Calculated properties

At the transition-state theory on r2SCAN+rVV10 level, the etch step (*NH)2(*O)SiF + HF(g) → (*NH)(*O)SiF2 + *NH2 (HF breaking the Si-N back bond) on Si2N2O (amorphous, surface groups per nm²: 1.7 NH2, 3.4 OH, 3.4 NH) (Si–F = 1.59 Å, Si–O = 1.64 Å and Si–N = 1.69/1.71 Å at the reacting Si before scission of its 1.71 Å bond, 1.18 nm² supercell) (remark: this method missed its lab check on barriers; a higher saddle may lie on the way; its edge-sharing tetrahedra may be unusually reactive; one patch of a glass that a learned potential made; one site of one small amorphous model; the surface is metastable, as it has a lower form) shows a base-10 logarithm of the first-order rate constant in s⁻¹ for reaction of the adsorbed reactant at 25 °C of -9.2, a base-10 logarithm of the first-order rate constant in s⁻¹ for reaction of the adsorbed reactant at 250 °C of 0.2 and a base-10 logarithm of the first-order rate constant in s⁻¹ for reaction of the adsorbed reactant at 600 °C of 5.1.

According to PBEsol, magnesium- and titanium-codoped wurtzite AlN, with 8.33% and 8.33% of cation sites occupied, respectively ((0001) film, in-plane biaxial strain -2%, a single quasi-random Al40Mg4Ti4N48 configuration, best (lowest) unconstrained path found for reversing P in 48 f.u.) (remark: not checked against measurements) has a polarisation switching barrier of 86.3 meV per formula unit.